Calculated properties

[HSE06-D3(BJ)//r2SCAN+rVV10 with a CCSD(T) cluster correction] hydroxylated (101) face of α-cristobalite (SiO2) bearing 4.9 Q³ silanols per nm², etch step (*NH)SiF(CH3)2 + HCl(g) → *NH2 + SiClF(CH3)2(g) (HCl breaking the last Si-N back bond), 1.63 nm² cell (remark: r2SCAN+rVV10 missed its lab check on barriers; a higher saddle may lie on the way; the saddle covers only a later part of the step): activation barrier (from the adsorbed state) = 0.73 eV, transition-state energy (relative to the separated reactants) = 0.27 eV
[RPBE on rescaled r2SCAN geometries] additional Cl atom in a-Ru37Ta37N26, in one cell, at the most stable site, with nearby atoms Ru 2.40, Ta 2.47, Ru 2.55, Ta 2.76, Ta 2.86, Ta 3.07, Ta 3.13 Å away, without zero-point energy (remark: not checked against measurements; a most stable site has a host atom moved to another place, and a lower one may have been missed; a learned potential made the glass): solution energy at the most stable site (per atom, from Cl2 gas) = 0.94 eV